DFT results

## tetragonal Hg3ZnSe4 (I-42m, No. 121), Hg-site Tl (site 2 of 2), 1-in-12 replacement
r2SCAN results
unit-cell parameter a: 6.079 Å
unit-cell parameter c: 12.13 Å
⟨d_NN⟩ (dopant site, 4-fold coordination): 2.797 Å
relative change in volume per atom: 1.333 %

## orthorhombic Y2SSe2 (Immm, No. 71)
PBEsol results
effective mass of electrons: 0.39 m0

## monoclinic MgPbSe2 (C2/m, No. 12), (100) surface, film 16.2 angstroms in thickness
HSE06 results
specific surface energy: 0.55 J/m2

## B2 ruthenium monosilicide, Ru-site Ag, 1-in-16 replacement
r2SCAN results
unit-cell parameter a: 2.930 Å
⟨d_NN⟩ (dopant site, 8-fold coordination): 2.601 Å
relative change in volume per atom: 1.662 %

## tetragonal Tl2AlGaSe4 (I-42m, No. 121)
PBEsol results
remark: doubtful: the gap is so narrow that the bands may be inverted
effective mass of electrons: 0.29 m0

## orthorhombic VTe5 (Cmcm, No. 63), sheet, 2-layer-thick film
HSE06+D3(BJ) results
remark: doubtful
spin polarization ratio near the Fermi energy: 54.60 %

## tetragonal Nb3Ge2 (P4/mbm, No. 127), (100) surface, film 10.2 angstroms in thickness
PBEsol results
D(E) averaged from about 0.2 eV below to about 0.2 eV above E_F: 0.666 states/eV per atom

## cubic CrRh3 (Pm-3m, No. 221)
OFR2 results
D(E) averaged from about 0.4 eV below to about 0.4 eV above E_F: 1.003 states/eV per atom
spin polarization ratio near the Fermi energy: 28.59 %
maximum local spin moment: 2.089 μ_B

## orthorhombic La3Zn2Ga (Cmmm, No. 65), neutral antisite La on the Zn sublattice, 24-atom supercell
r2SCAN results
average displacement of first-nearest-neighbor atoms away from the defect site: 0.184 Å
greatest distance moved by any host atom: 0.288 Å

## orthorhombic TiRh6Al5 (Cmmm, No. 65), (010) surface, film 19.0 angstroms in thickness
r2SCAN results
average nearest-neighbour interatomic distance: 2.549 Å
slab thickness between the outermost nuclei: 17.12 Å
minimum nearest-neighbour distance: 2.470 Å

## trigonal GaAl3As4 (P3m1, No. 156), Al-site Pb (site 2 of 3), 1-in-12 replacement
PET-OMAD-S (machine-learned potential) results
ΔE_sub: 1.70 eV

## Ir5InAl4 (P4/mmm), (101) surface, 8.8 Å film
BLYP results
D(E) averaged from about 0.2 eV below to about 0.2 eV above E_F: 0.454 states/eV per atom